Relaxed structures from a DFT study of these cases, among others:
- the reaction 1/2 H2(g) → H(surface) on initially bare Si(100), with buckled dimers (p(2×2)), after adsorbing 1.7 H per nm²
- the reaction H(g) → H(surface) on initially bare Si(100), with buckled dimers (p(2×2)), after adsorbing 1.7 H per nm²
- the removal of one surface atom as SiH(g) on initially bare Si(100), with buckled dimers (p(2×2)), after adsorbing 1.7 H per nm²
- the removal of one surface atom as SiH2(g) on initially bare Si(100), with buckled dimers (p(2×2)), after adsorbing 1.7 H per nm²
- the removal of one surface atom as Si(g) on bare Si(100), with buckled dimers (p(2×2))
- the reaction 1/2 H2(g) → H(surface) on initially bare Si(100), with buckled dimers (p(2×2)), after adsorbing 3.4 H per nm²
- the reaction H(g) → H(surface) on initially bare Si(100), with buckled dimers (p(2×2)), after adsorbing 3.4 H per nm²
- the removal of one surface atom as SiH(g) on initially bare Si(100), with buckled dimers (p(2×2)), after adsorbing 3.4 H per nm²

They can include metastable forms and reference structures, such as a clean host or a free molecule. Learned potentials proposed many of the starting structures, and made any amorphous part.

The surface at one coverage (H18Si56), relaxed in r2SCAN+rVV10 with the first 32 atoms held:
74
Lattice="10.8715 0 0 0 10.8715 0 0 0 29" pbc="T T F"
H 0.814 0.797 2.007
H 6.227 0.815 2
H 1.92 1.904 2.007
H 7.338 1.927 2
H 3.515 3.532 2.007
H 8.969 3.509 2
H 4.622 4.638 2.007
H 10.08 4.62 2
H 6.25 6.233 2.007
H 0.791 6.251 2
H 7.356 7.339 2.007
H 1.903 7.362 2
H 3.533 8.945 2
H 8.951 8.968 2.007
H 4.644 10.056 2
H 10.057 10.074 2.007
Si 0 0 2.929
Si 5.436 0 2.929
Si 2.718 2.718 2.929
Si 8.154 2.718 2.929
Si 0 5.436 2.929
Si 5.436 5.436 2.929
Si 2.718 8.154 2.929
Si 8.154 8.154 2.929
Si 4.077 1.359 4.287
Si 9.513 1.359 4.287
Si 1.359 4.077 4.287
Si 6.795 4.077 4.287
Si 4.077 6.795 4.287
Si 9.513 6.795 4.287
Si 1.359 9.513 4.287
Si 6.795 9.513 4.287
Si 8.143 0.011 5.647
Si 5.478 2.68 5.645
Si 10.825 2.764 5.642
Si 2.706 5.446 5.647
Si 8.171 5.418 5.641
Si 0.038 8.112 5.645
Si 5.393 8.197 5.638
Si 2.726 10.863 5.646
Si 1.334 1.384 6.902
Si 4.098 4.063 6.914
Si 6.778 6.811 6.887
Si 9.526 9.491 6.914
Si 6.819 1.348 7.096
Si 9.497 4.093 7.107
Si 1.37 6.77 7.096
Si 4.059 9.53 7.094
Si 0.003 0 8.235
Si 2.718 2.715 8.235
Si 5.471 5.42 8.22
Si 8.17 8.118 8.219
Si 5.434 0.008 8.493
Si 8.152 2.719 8.519
Si -0.001 5.438 8.519
Si 2.71 8.155 8.492
Si 4.183 6.743 9.716
Si 6.846 9.406 9.716
Si 9.673 1.367 9.772
Si 4.079 1.502 9.765
Si 1.351 3.917 9.773
Si 6.676 4.123 9.759
Si 9.467 6.913 9.758
Si 1.216 9.511 9.765
Si 2.022 0.696 10.503
Si 3.428 4.677 10.492
Si 8.913 10.162 10.492
Si 7.694 5.896 10.94
Si 5.996 7.594 10.966
Si 0.45 2.268 11.233
Si 5.029 3.151 11.189
Si 10.438 8.561 11.188
H 8.048 5.541 12.346
H 5.591 7.998 12.343

The surface at one coverage (H20Si56), relaxed in r2SCAN+rVV10 with the first 32 atoms held:
76
Lattice="10.8715 0 0 0 10.8715 0 0 0 29" pbc="T T F"
H 0.814 0.797 2.007
H 6.227 0.815 2
H 1.92 1.904 2.007
H 7.338 1.927 2
H 3.515 3.532 2.007
H 8.969 3.509 2
H 4.622 4.638 2.007
H 10.08 4.62 2
H 6.25 6.233 2.007
H 0.791 6.251 2
H 7.356 7.339 2.007
H 1.903 7.362 2
H 3.533 8.945 2
H 8.951 8.968 2.007
H 4.644 10.056 2
H 10.057 10.074 2.007
Si 0 0 2.929
Si 5.436 0 2.929
Si 2.718 2.718 2.929
Si 8.154 2.718 2.929
Si 0 5.436 2.929
Si 5.436 5.436 2.929
Si 2.718 8.154 2.929
Si 8.154 8.154 2.929
Si 4.077 1.359 4.287
Si 9.513 1.359 4.287
Si 1.359 4.077 4.287
Si 6.795 4.077 4.287
Si 4.077 6.795 4.287
Si 9.513 6.795 4.287
Si 1.359 9.513 4.287
Si 6.795 9.513 4.287
Si 8.134 0.019 5.644
Si 5.475 2.681 5.645
Si 10.832 2.755 5.645
Si 2.706 5.445 5.647
Si 8.173 5.417 5.644
Si 0.032 8.116 5.641
Si 5.404 8.191 5.641
Si 2.729 10.862 5.646
Si 1.338 1.373 6.916
Si 4.098 4.064 6.918
Si 6.793 6.812 6.902
Si 9.515 9.495 6.902
Si 6.812 1.355 7.102
Si 9.495 4.081 7.102
Si 1.364 6.774 7.087
Si 4.072 9.534 7.087
Si 10.838 0.014 8.221
Si 2.717 2.719 8.247
Si 5.47 5.423 8.222
Si 8.154 8.154 8.229
Si 5.435 0.006 8.503
Si 8.154 2.718 8.526
Si 0 5.429 8.503
Si 2.718 8.154 8.468
Si 4.177 6.747 9.711
Si 9.432 6.873 9.729
Si 6.875 9.434 9.729
Si 1.259 9.561 9.71
Si 9.632 1.308 9.759
Si 4.089 1.511 9.778
Si 1.346 3.924 9.78
Si 6.675 4.128 9.759
Si 2.012 0.75 10.498
Si 3.421 4.688 10.499
Si 7.656 5.916 10.947
Si 8.651 10.391 10.947
Si 5.971 7.632 10.955
Si 10.336 8.675 10.954
Si 0.404 2.27 11.196
Si 5.029 3.167 11.192
H 8.037 5.566 12.347
H 5.557 8.009 12.338
H 10.752 8.297 12.336
H 8.272 10.741 12.347

The surface at one coverage (H22Si56), relaxed in r2SCAN+rVV10 with the first 32 atoms held:
78
Lattice="10.8715 0 0 0 10.8715 0 0 0 29" pbc="T T F"
H 0.814 0.797 2.007
H 6.227 0.815 2
H 1.92 1.904 2.007
H 7.338 1.927 2
H 3.515 3.532 2.007
H 8.969 3.509 2
H 4.622 4.638 2.007
H 10.08 4.62 2
H 6.25 6.233 2.007
H 0.791 6.251 2
H 7.356 7.339 2.007
H 1.903 7.362 2
H 3.533 8.945 2
H 8.951 8.968 2.007
H 4.644 10.056 2
H 10.057 10.074 2.007
Si 0 0 2.929
Si 5.436 0 2.929
Si 2.718 2.718 2.929
Si 8.154 2.718 2.929
Si 0 5.436 2.929
Si 5.436 5.436 2.929
Si 2.718 8.154 2.929
Si 8.154 8.154 2.929
Si 4.077 1.359 4.287
Si 9.513 1.359 4.287
Si 1.359 4.077 4.287
Si 6.795 4.077 4.287
Si 4.077 6.795 4.287
Si 9.513 6.795 4.287
Si 1.359 9.513 4.287
Si 6.795 9.513 4.287
Si 8.127 0.032 5.64
Si 5.459 2.695 5.642
Si 10.847 2.742 5.646
Si 8.18 5.409 5.649
Si 2.686 5.462 5.641
Si 0.023 8.13 5.642
Si 5.419 8.17 5.647
Si 2.741 10.849 5.646
Si 1.359 1.359 6.92
Si 4.063 4.074 6.902
Si 6.801 6.789 6.931
Si 9.516 9.527 6.902
Si 6.799 1.369 7.091
Si 9.516 4.073 7.097
Si 1.349 6.79 7.091
Si 4.082 9.507 7.081
Si 2.72 2.716 8.231
Si 5.446 5.4 8.23
Si 8.19 8.143 8.23
Si 0.002 10.869 8.231
Si 5.434 0.002 8.479
Si 8.152 2.725 8.509
Si 10.865 5.437 8.509
Si 2.716 8.156 8.479
Si 9.598 1.278 9.731
Si 4.004 1.435 9.724
Si 1.44 3.992 9.731
Si 4.114 6.684 9.723
Si 6.906 9.476 9.722
Si 1.283 9.585 9.724
Si 6.744 4.187 9.762
Si 9.402 6.846 9.762
Si 6.192 7.398 10.488
Si 2.22 0.498 10.943
Si 4.96 3.204 10.949
Si 10.386 8.63 10.949
Si 0.518 2.2 10.951
Si 3.24 4.885 10.963
Si 8.704 10.35 10.963
Si 7.749 5.841 11.146
H 2.603 0.115 12.334
H 0.142 2.576 12.345
H 5.312 2.817 12.347
H 2.867 5.293 12.349
H 10.773 8.278 12.347
H 8.297 10.723 12.349

The surface at one coverage (H24Si56), relaxed in r2SCAN+rVV10 with the first 32 atoms held:
80
Lattice="10.8715 0 0 0 10.8715 0 0 0 29" pbc="T T F"
H 0.814 0.797 2.007
H 6.227 0.815 2
H 1.92 1.904 2.007
H 7.338 1.927 2
H 3.515 3.532 2.007
H 8.969 3.509 2
H 4.622 4.638 2.007
H 10.08 4.62 2
H 6.25 6.233 2.007
H 0.791 6.251 2
H 7.356 7.339 2.007
H 1.903 7.362 2
H 3.533 8.945 2
H 8.951 8.968 2.007
H 4.644 10.056 2
H 10.057 10.074 2.007
Si 0 0 2.929
Si 5.436 0 2.929
Si 2.718 2.718 2.929
Si 8.154 2.718 2.929
Si 0 5.436 2.929
Si 5.436 5.436 2.929
Si 2.718 8.154 2.929
Si 8.154 8.154 2.929
Si 4.077 1.359 4.287
Si 9.513 1.359 4.287
Si 1.359 4.077 4.287
Si 6.795 4.077 4.287
Si 4.077 6.795 4.287
Si 9.513 6.795 4.287
Si 1.359 9.513 4.287
Si 6.795 9.513 4.287
Si 8.132 0.021 5.644
Si 5.461 2.692 5.644
Si 10.846 2.743 5.644
Si 8.175 5.415 5.644
Si 2.697 5.457 5.644
Si 0.025 8.128 5.644
Si 5.41 8.179 5.644
Si 2.739 10.85 5.644
Si 1.357 1.361 6.917
Si 4.078 4.075 6.917
Si 6.793 6.796 6.917
Si 9.514 9.511 6.917
Si 6.796 1.357 7.085
Si 9.511 4.078 7.085
Si 1.36 6.793 7.085
Si 4.075 9.514 7.085
Si 0 0 8.231
Si 2.718 2.718 8.231
Si 5.436 5.435 8.231
Si 8.154 8.153 8.231
Si 5.436 0 8.485
Si 8.154 2.717 8.485
Si 0 5.435 8.485
Si 2.718 8.153 8.485
Si 9.589 1.281 9.724
Si 3.999 1.435 9.724
Si 1.436 3.999 9.724
Si 6.717 4.153 9.724
Si 4.154 6.717 9.724
Si 9.435 6.871 9.724
Si 6.872 9.435 9.724
Si 1.282 9.589 9.724
Si 2.211 0.506 10.944
Si 0.508 2.209 10.942
Si 4.929 3.224 10.944
Si 3.226 4.927 10.942
Si 7.647 5.941 10.944
Si 5.944 7.644 10.942
Si 10.364 8.66 10.944
Si 8.661 10.363 10.942
H 2.589 0.126 12.337
H 0.13 2.587 12.336
H 5.306 2.845 12.337
H 2.847 5.305 12.336
H 8.025 5.562 12.337
H 5.566 8.022 12.336
H 10.742 8.28 12.337
H 8.283 10.741 12.336

The surface at one coverage (H26Si56), relaxed in r2SCAN+rVV10 with the first 32 atoms held:
82
Lattice="10.8715 0 0 0 10.8715 0 0 0 29" pbc="T T F"
H 0.814 0.797 2.007
H 6.227 0.815 2
H 1.92 1.904 2.007
H 7.338 1.927 2
H 3.515 3.532 2.007
H 8.969 3.509 2
H 4.622 4.638 2.007
H 10.08 4.62 2
H 6.25 6.233 2.007
H 0.791 6.251 2
H 7.356 7.339 2.007
H 1.903 7.362 2
H 3.533 8.945 2
H 8.951 8.968 2.007
H 4.644 10.056 2
H 10.057 10.074 2.007
Si 0 0 2.929
Si 5.436 0 2.929
Si 2.718 2.718 2.929
Si 8.154 2.718 2.929
Si 0 5.436 2.929
Si 5.436 5.436 2.929
Si 2.718 8.154 2.929
Si 8.154 8.154 2.929
Si 4.077 1.359 4.287
Si 9.513 1.359 4.287
Si 1.359 4.077 4.287
Si 6.795 4.077 4.287
Si 4.077 6.795 4.287
Si 9.513 6.795 4.287
Si 1.359 9.513 4.287
Si 6.795 9.513 4.287
Si 8.133 0.021 5.642
Si 5.463 2.691 5.645
Si 10.865 2.736 5.645
Si 8.156 5.422 5.645
Si 2.695 5.459 5.646
Si 0.025 8.129 5.642
Si 5.417 8.161 5.645
Si 2.732 10.87 5.645
Si 4.078 4.075 6.916
Si 9.514 9.511 6.914
Si 1.383 1.387 6.962
Si 9.511 4.079 7.041
Si 6.766 6.77 6.962
Si 4.075 9.514 7.041
Si 6.799 1.355 7.084
Si 1.358 6.796 7.084
Si 0.003 0.004 8.23
Si 8.15 8.15 8.23
Si 2.76 2.76 8.298
Si 5.394 5.394 8.298
Si 8.183 2.726 8.451
Si 10.842 5.428 8.451
Si 2.726 8.183 8.451
Si 5.428 10.842 8.451
Si 9.591 1.285 9.716
Si 4.031 1.395 9.731
Si 1.394 4.031 9.731
Si 6.759 4.123 9.731
Si 4.122 6.759 9.731
Si 9.433 6.869 9.717
Si 6.868 9.434 9.716
Si 1.285 9.592 9.717
Si 2.212 0.503 10.946
Si 0.504 2.211 10.944
Si 7.65 5.941 10.945
Si 5.942 7.649 10.945
Si 10.363 8.662 10.93
Si 8.661 10.363 10.929
Si 5.527 2.627 11.058
Si 2.621 5.532 11.058
H 6.499 1.654 11.641
H 1.645 6.508 11.627
H 4.852 3.301 12.198
H 3.287 4.865 12.208
H 2.575 0.121 12.343
H 0.122 2.573 12.342
H 8.032 5.578 12.342
H 5.58 8.031 12.342
H 10.727 8.298 12.33
H 8.297 10.727 12.33

The surface at one coverage (H28Si56), relaxed in r2SCAN+rVV10 with the first 32 atoms held:
84
Lattice="10.8715 0 0 0 10.8715 0 0 0 29" pbc="T T F"
H 0.814 0.797 2.007
H 6.227 0.815 2
H 1.92 1.904 2.007
H 7.338 1.927 2
H 3.515 3.532 2.007
H 8.969 3.509 2
H 4.622 4.638 2.007
H 10.08 4.62 2
H 6.25 6.233 2.007
H 0.791 6.251 2
H 7.356 7.339 2.007
H 1.903 7.362 2
H 3.533 8.945 2
H 8.951 8.968 2.007
H 4.644 10.056 2
H 10.057 10.074 2.007
Si 0 0 2.929
Si 5.436 0 2.929
Si 2.718 2.718 2.929
Si 8.154 2.718 2.929
Si 0 5.436 2.929
Si 5.436 5.436 2.929
Si 2.718 8.154 2.929
Si 8.154 8.154 2.929
Si 4.077 1.359 4.287
Si 9.513 1.359 4.287
Si 1.359 4.077 4.287
Si 6.795 4.077 4.287
Si 4.077 6.795 4.287
Si 9.513 6.795 4.287
Si 1.359 9.513 4.287
Si 6.795 9.513 4.287
Si 2.731 -0.001 5.641
Si 8.14 0.002 5.641
Si 5.455 2.712 5.647
Si 10.866 2.736 5.641
Si 8.155 5.421 5.647
Si 2.716 5.451 5.647
Si 0.005 8.136 5.641
Si 5.416 8.16 5.647
Si 1.385 1.389 6.96
Si 6.799 1.355 7.037
Si 4.11 4.107 6.97
Si 9.514 4.076 7.037
Si 1.357 6.796 7.037
Si 6.761 6.765 6.97
Si 4.072 9.518 7.037
Si 9.486 9.484 6.96
Si 0 0 8.226
Si 2.764 2.765 8.3
Si 8.107 8.107 8.3
Si 5.436 0 8.413
Si 8.18 2.691 8.411
Si 0 5.436 8.413
Si 5.435 5.436 8.388
Si 2.691 8.181 8.411
Si 9.59 1.282 9.707
Si 4.034 1.393 9.722
Si 1.392 4.034 9.722
Si 6.806 4.066 9.74
Si 4.064 6.807 9.741
Si 9.479 6.838 9.722
Si 6.837 9.479 9.722
Si 1.282 9.591 9.707
Si 2.211 0.504 10.929
Si 0.504 2.21 10.929
Si 10.367 8.662 10.929
Si 8.661 10.368 10.929
Si 5.537 2.597 11.062
Si 8.278 5.331 11.061
Si 2.591 5.543 11.062
Si 5.331 8.278 11.061
H 1.596 6.489 11.65
H 6.479 1.607 11.664
H 9.271 4.387 11.655
H 4.386 9.27 11.655
H 4.866 3.304 12.184
H 3.288 4.881 12.195
H 7.576 5.997 12.19
H 5.996 7.576 12.191
H 2.558 0.136 12.333
H 0.136 2.557 12.333
H 10.735 8.315 12.333
H 8.313 10.736 12.333

The surface at one coverage (H32Si56), relaxed in r2SCAN+rVV10 with the first 32 atoms held:
88
Lattice="10.8715 0 0 0 10.8715 0 0 0 29" pbc="T T F"
H 0.814 0.797 2.007
H 6.227 0.815 2
H 1.92 1.904 2.007
H 7.338 1.927 2
H 3.515 3.532 2.007
H 8.969 3.509 2
H 4.622 4.638 2.007
H 10.08 4.62 2
H 6.25 6.233 2.007
H 0.791 6.251 2
H 7.356 7.339 2.007
H 1.903 7.362 2
H 3.533 8.945 2
H 8.951 8.968 2.007
H 4.644 10.056 2
H 10.057 10.074 2.007
Si 0 0 2.929
Si 5.436 0 2.929
Si 2.718 2.718 2.929
Si 8.154 2.718 2.929
Si 0 5.436 2.929
Si 5.436 5.436 2.929
Si 2.718 8.154 2.929
Si 8.154 8.154 2.929
Si 4.077 1.359 4.287
Si 9.513 1.359 4.287
Si 1.359 4.077 4.287
Si 6.795 4.077 4.287
Si 4.077 6.795 4.287
Si 9.513 6.795 4.287
Si 1.359 9.513 4.287
Si 6.795 9.513 4.287
Si 2.71 0.02 5.649
Si 0.008 2.696 5.647
Si 2.721 5.432 5.637
Si 8.135 5.44 5.645
Si 0 8.148 5.645
Si 5.443 8.162 5.645
Si 8.159 10.868 5.646
Si 5.442 2.718 5.652
Si 6.811 1.36 7.008
Si 9.484 4.041 6.962
Si 4.077 4.085 7.004
Si 1.359 6.78 6.991
Si 6.787 6.805 7.026
Si 9.512 9.507 7.01
Si 4.1 9.553 6.979
Si 1.359 1.354 7.054
Si 10.836 5.378 8.294
Si 2.739 8.187 8.287
Si 5.459 0.019 8.375
Si 8.155 2.716 8.385
Si 2.725 2.755 8.393
Si 5.396 5.466 8.384
Si 8.166 8.151 8.39
Si 10.853 10.845 8.404
Si 4.156 1.443 9.722
Si 1.318 4.105 9.734
Si 6.793 4.119 9.699
Si 9.551 6.748 9.691
Si 4.005 6.839 9.724
Si 1.32 9.392 9.706
Si 6.792 9.507 9.741
Si 9.513 1.36 9.765
H 3.367 0.614 10.663
H 2.128 10.174 10.67
Si 2.2 5.924 10.944
Si 0.466 7.596 10.937
Si 8.254 5.353 11.017
Si 0.251 2.483 11.069
Si 5.366 2.908 11.07
Si 5.26 8.305 11.057
Si 8.273 10.736 11.081
H 1.314 1.443 11.228
H 9.175 4.355 11.626
H 4.399 3.862 11.688
H 4.323 9.297 11.658
H 9.246 9.768 11.67
H 7.586 6.067 12.136
H 7.582 0.535 12.214
H 6.078 2.212 12.174
H 5.927 7.596 12.182
H 2.568 5.579 12.348
H 0.103 7.972 12.334
Si 10.587 3.068 13.283
H 10.837 4.51 13.54
H 9.172 2.76 13.611
H 0.592 2.272 14.183
